Within r2SCAN+rVV10, Sc-doped, O-deficient tetragonal Hf0.75Zr0.25O2 (P42/nmc) with Sc on 12.5% of cation sites and compensating vacancies on 3.12% of O sites (no applied stress, one SQS realization with cell contents Hf21Zr7Sc4O62) is found to have an effective coordination number around Sc of 6.3, an average first-shell bond length of Sc of 2.146 angstrom, an effective coordination number around Hf of 6.8, an average first-shell bond length of Hf of 2.141 angstrom, an effective coordination number around Zr of 7.0 and an average first-shell bond length of Zr of 2.165 angstrom.

Within optB86b-vdW, an antiparallel bilayer of Bi2SeTe2 in AbCaB CbAcB stacking (stacking written from the bottom layer up, anion sites capitalized) (remark: not checked against measurements) is found to have an energy of the valence band top measured from the vacuum level above of -5.271 eV and an EC − E_vac,top of -4.670 eV.

Within transition-state theory with Eckart tunneling on ωB97M-V//ωB97X-D3(BJ), the bimolecular gas-phase abstraction step F + AlH(CH3)2 → AlH(CH2)(CH3) + HF (remark: in ωB97M-V at 300 °C it's limited by collisions, so only an upper bound; overstated, as the saddle lies below the reactants; the pair may be trapped as a complex) is found to have a log₁₀ reaction probability per collision (100 °C, high-pressure limit) of 0.0, a log₁₀ reaction probability per collision (200 °C, high-pressure limit) of 0.0, a log₁₀ reaction probability per collision (300 °C, high-pressure limit) of 0.0 and a log₁₀ reaction probability per collision (400 °C, high-pressure limit) of 0.0.

Within r2SCAN ΔSCF on r2SCAN+rVV10 geometries, a surface O atom (bonded to 2 La, and to Hf of the adsorbate; 0.2 Å below the adsorbate-free surface's top heavy atom) beside the adsorbed product of the step O-Hf(NMe2)3* + H2O → O-Hf(NMe2)2(OH)* + HNMe2 (earlier: Hf(NMe2)4 binds at O-H and loses NMe2 as HNMe2) on hydroxylated hexagonal La2O3(0001) (10.0 OH/nm²) (adsorbate coverage of 0.83 per nm²) (remark: its lab check passed, but had no case like this; one of several forms of this termination; the surface is metastable, as it has a lower form; the product may have lower forms; a little less sure, as it converged slowly) is found to have an O 1s core ionization energy (relative to the vacuum level of the surface with no adsorbate, calibrated using one experimental peak) of 532.41 eV.

Within DD-PBE0 on HSE06 geometries, the (N_P–V_In) defect complex in zinc-blende InP (F-43m) (charge -2, spin 1/2, about Cs symmetry, nucleus: P with 4 In at 2.56 to 2.58 Å, 4.06 Å from the atom with the most spin, mean of 2 alike) is found to have a Voronoi spin population of the atom of 0.043 electrons.

Within ωB97X-D3(BJ), the gas-phase oxidative addition Ru(CH2CHCH2)2 + N2H4 → Ru(CH2CHCH2)2(NH2)2 is found to have a N–N distance of the broken bond in the product of 2.51 angstrom, a Mayer bond order of the broken N–N bond in the product of 0.06, a distance between the newly bonded Ru and N atoms in the product of 1.94 angstrom, a Ru-N Mayer BO (bond formed, product) of 0.85 and a Ru Hirshfeld charge (product) of 0.49 e.

A Cl atom (bonded to In of the surface) of the adsorbed product of the step MoO2Cl2 → MoO2Cl* + Cl* on bare InAs(110) surface (adsorbate coverage of 0.64 per nm²) was studied in PBEsol ΔSCF on r2SCAN+rVV10 geometries (remark: not checked against measurements; the product may have lower forms), where its Cl 2p3/2 core-level shift (CLS) from the line of Cl bound to Mo in gas-phase MoO2Cl2 equals -4.08 eV.

A Be_Ga center in ZnInGaO4 (R3m) (ordered model, q = -1, n_def = 1×10²⁰ cm⁻³, without phonon-carrier scattering) was studied in HSE06 (partly with r2SCAN force constants) + T-matrix and Boltzmann transport (remark: the same calculation in r2SCAN missed its lab check on dopants that give free carriers; the defect's scattering is probably a little low; the real, disordered material conducts heat much less well), where its lattice thermal conductivity along the c axis at 300 K equals 15.9 W m-1 K-1.

Within LAK on r2SCAN geometries, a Ga atom (bonded to 5 O at 1.84 to 2.24 Å) in Ga2O3 in the amorphous state (melt-quench model no. 5, without defects) (remark: such values missed their lab check; a learned potential made the glass) is found to have a ⁷¹Ga quadrupolar coupling constant C_Q of -19.1 MHz.

Within DFT (r2SCAN), Si_Al substitutional defect at a 30° Shockley partial with As core in AlAs (F-43m) (Burgers vector 1/6⟨112⟩, line along ⟨110⟩, glide plane (111), core structure: glide set, with its core atoms paired along the line, one defect per 16.1 Å of line) (remark: not checked against measurements; includes the potential of a charged line, which depends on the cell) is found to have a charge transition level ε(+1/-1) at the dislocation core, relative to the bulk VBM of 0.76 eV.

Zr on Ti's site in amorphous TiSi (mean over sites) was studied in DFT (r2SCAN) (remark: a learned potential made the glass), where its q_Bader(Zr) equals 1.22 e, its V_Bader(Zr) equals 14.7 Å^3, its Zr magnetic moment equals 0 μ_B and its shortest Zr–X distance (X = any atom) equals 2.67 angstrom.

the reaction SiH3CH3* → CH3* + SiH3* on Si-terminated tetragonal MoSi2(112) precovered with 6.5 CH3 per nm² (in-plane cell area 1.24 nm²) was studied in harmonic transition-state theory on RPBE//rev-vdW-DF2 (remark: the surface itself rearranges; the layer rearranges into a higher form than its reference, and a lower one may exist; the layer has a lower arrangement that the search missed; the barrier may be far too high, as the path may not begin at the reactant's lowest pose; counts from the reactant's rearranged layer; the top may be too high, as its layer is in a higher form than the reactant's; may include a further rebuilding of the surface), where its log10 of the reverse rate constant in s⁻¹ at 300 °C, per site at unit coverages equals -5.5.